Calculations on La on Zr's site in a stack of monoclinic ZrO2(010) between TiN(001) electrodes with 5.5 more O per nm² (distance to the outermost electrode plane 10.8 Å, interface 1, in ZrO2 (monoclinic), coordination 7 O, sheet density 9.2×10¹³ cm⁻²) with HSE06 (remark: one site in one model; a hybrid's energy for a metal is a doubtful reference; not checked against measurements) yield a formation energy for an electron chemical potential equal to the electrode Fermi level, using double-hcp La and hcp Zr as elemental references of 1.36 eV.
With LAK, we obtain for interstitial H in a stack of orthorhombic Hf0.5Zr0.5O2 between TiN(111) electrodes (1.8 Å from the electrode's outer plane at interface 1, 6.3×10¹³ per cm²) (remark: one site in one model; far spins add noise; not checked against measurements) a formation energy with the electron reservoir at the electrode Fermi level and H2 molecules as the atomic reservoir of -0.75 eV.
With r2SCAN, we obtain for Si replacing Hf in the TaN(001)/m-HfO2(001)/TaN(001) MIM stack (interface 1, 2.5 Å from the electrode's outermost plane, site bonded to 1 N and 6 O, 7.5×10¹³ /cm²) (remark: one site in one model; includes a wider rearrangement of the stack; not checked against measurements) a formation energy ΔE_form at μ_e = electrode Fermi energy (reference phases: Si and HCP Hf) of 3.62 eV.
Calculations on interstitial H in a stack of monoclinic HfO2(001) between Ti3AlC(001) electrodes (1.8 Å from the electrode's outer plane at interface 1, 7.5×10¹³ per cm²) with HSE06 (remark: one site in one model; run without spin; not checked against measurements) yield a formation energy with the electron reservoir at the electrode Fermi level and H2 molecules as the atomic reservoir of -0.59 eV.
With PBEsol, we obtain for an interstitial O atom in a stack of amorphous SiO2 between two Ru(0001) electrodes, with 1.1 excess O atoms per nm² (3.5 Å into the electrode, measured from interface 1, 10.5×10¹³/cm²) (remark: one site in one model; not checked against measurements) a formation energy with the electron reservoir at the electrode Fermi level and O2 molecules as the atomic reservoir of 0.93 eV.
Calculations on La on Si's site in a stack of amorphous SiO2 between W(110) electrodes with 1.8 more O per nm² (9.5 Å from the electrode's outer plane at interface 1, in the amorphous SiO2, at a site bonded to 4 O, 8.8×10¹³ per cm²) with LAK (remark: one site in one model; a lone defect's would differ; not checked against measurements) yield a formation energy at the electrode's Fermi level (against double hcp La and Si) of 0.01 eV.
With HSE06, we obtain for interstitial H in a stack of orthorhombic Hf0.5Zr0.5O2 between W(001) electrodes with 6.0 more O per nm² (3.1 Å into the electrode, measured from interface 2, 7.5×10¹³/cm²) (remark: one site in one model; not checked against measurements) a formation energy with the electron reservoir at the electrode Fermi level and H2 molecules as the atomic reservoir of 0.62 eV.
With LAK, we obtain for Nb_Al in an amorphous-Al2O3 stack between Mo(110) electrodes carrying 6.2×10¹⁴ additional O per cm² (2.1 Å from the outermost electrode plane at interface 1, site bonded to 5 O, 8.9×10¹³ cm⁻²) (remark: one site in one model; not checked against measurements) a formation energy at the electrode's Fermi level (against bcc Nb and fcc Al) of 1.55 eV.
With LAK, we obtain for interstitial O in a stack of amorphous Al2O3 between TiN(001) electrodes (7.4 Å from the electrode's outer plane at interface 1, in the amorphous Al2O3, 8.6×10¹³ per cm²) (remark: one site in one model; includes another atom's leaving its site; includes a wider rearrangement of the stack; a lone defect's would differ; only one void was searched; not checked against measurements) a formation energy with the electron reservoir at the electrode Fermi level and O2 molecules as the atomic reservoir of -5.78 eV.
Calculations on C on N's site in a stack of monoclinic HfO2(010) between TiN(001) electrodes (in the electrode's outer plane at interface 1, at a site bonded to 5 Ti, 9.4×10¹³ per cm²) with LAK (remark: one site in one model; not checked against measurements) yield a formation energy E_form at the metal electrode's Fermi level (chemical potentials from graphite and the N2 molecule) of 2.09 eV.
With HSE06, we obtain for an N vacancy in a stack of amorphous HfO2 and amorphous SiO2 between TiN(001) electrodes with 1.7 more O per nm² (4.2 Å inside the electrode from interface 1 (with the amorphous HfO2), at a site bonded to 6 Ti, 8.6×10¹³ per cm²) (remark: one site in one model; not checked against measurements) a formation energy with the electron reservoir at the electrode Fermi level and N2 molecules as the atomic reservoir of 2.51 eV.
Calculations on interstitial N in a stack of amorphous HfO2 between Ru(0001) electrodes (1.0 Å from the electrode's outer plane at interface 1, 10.5×10¹³ per cm²) with r2SCAN (remark: one site in one model; not checked against measurements) yield a formation energy with the electron reservoir at the electrode Fermi level and N2 molecules as the atomic reservoir of -1.42 eV.
With LAK, we obtain for Al_Hf in an amorphous-HfO2 stack between W(110) electrodes carrying 6.2×10¹⁴ additional O per cm² (interface 1, a-HfO2 side, 3.1 Å from the electrode's surface plane, site bonded to 7 O, 8.8×10¹³ /cm²) (remark: one site in one model; includes a wider rearrangement of the stack; not checked against measurements) a formation energy at the Fermi level of the electrode, with fcc Al and hcp Hf as reservoirs of 1.07 eV.
With LAK, we obtain for H on O's site in a stack of amorphous Al2O3 between W(110) electrodes with 6.2 more O per nm² (1.5 Å from the electrode's outer plane at interface 1, at a site bonded to 1 Al + 3 W, 8.8×10¹³ per cm²) (remark: one site in one model; the defect moves or rebonds away from this site; not checked against measurements) an E^f at E_F of the metal electrode, vs. H2 and O2 molecules of 3.94 eV.
Calculations on oxygen vacancy in TiN(001)/amorphous SiO2/TiN(001) capacitor stack with 1.7 nm⁻² of additional oxygen (interface 2, a-SiO2 side, 8.3 Å from the electrode's surface plane, site bonded to 2 Si, 8.6×10¹³ /cm²) with HSE06 (remark: one site in one model; not checked against measurements) yield a formation energy with the electron reservoir at the electrode Fermi level and O2 molecules as the atomic reservoir of 6.37 eV, a ΔE_scav for this O taking an inner N site of the electrode, with the N displaced towards or into the interface, negative if favorable of 4.80 eV, a reaction energy for O scavenging from this site by an existing N vacancy in the electrode (negative = exothermic) of 2.23 eV and a relocation energy of oxygen from this site to the nearest interface (negative if favorable) of 2.13 eV.
With LAK, we obtain for V_N in a TaN(001)/a-SiO2/TaN(001) stack with 4.0 extra O atoms per nm² (site in the electrode's interface layer (interface 1), CN(Ta) = 5, 8.0×10¹³ cm⁻²) (remark: one site in one model; not checked against measurements) a formation energy with the electron reservoir at the electrode Fermi level and N2 molecules as the atomic reservoir of 2.24 eV.
Calculations on H on O's site in a stack of amorphous Al2O3 between Ru(0001) electrodes (1.1 Å from the electrode's outer plane at interface 1, at a site bonded to 2 Al + 1 Ru, 10.5×10¹³ per cm²) with HSE06 (remark: one site in one model; the defect moves or rebonds away from this site; run without spin; not checked against measurements) yield an E^f at E_F of the metal electrode, vs. H2 and O2 molecules of 2.94 eV.
Calculations on the Si_Mo defect in an MIM stack of amorphous SiO2 between Mo(110) electrodes with an excess of 1.8 O/nm² (in the interfacial atomic layer of the electrode at interface 1, 6 Mo and 2 O nearest neighbours, areal density 8.9×10¹³ cm⁻²) with PBEsol (remark: one site in one model; includes another atom's leaving its site; includes a wider rearrangement of the stack; not checked against measurements) yield a formation energy at the electrode's Fermi level (against Si and bcc Mo) of -1.36 eV.
With r2SCAN, we obtain for an O vacancy in a stack of monoclinic HfO2(010) between Mo(110) electrodes (4.4 Å from the electrode's outer plane at interface 1, in the monoclinic HfO2, at a site bonded to 3 Hf, 9.4×10¹³ per cm²) (remark: one site in one model; includes a wider rearrangement of the stack; not checked against measurements) a formation energy with the electron reservoir at the electrode Fermi level and O2 molecules as the atomic reservoir of 6.49 eV, an O scavenging energy, site to electrode interstitial (negative if favorable) of 5.71 eV and a relocation energy of oxygen from this site to the nearest interface (negative if favorable) of 1.80 eV.